First-principles data

According to HISS, Hf2SiGe (Pmn21) has a volume per atom of 17.4 Å^3/atom.
At the MS0 level, Rh₂Ru (I4/mmm, #139) shows a volume per atom of 13.5 Å^3/atom.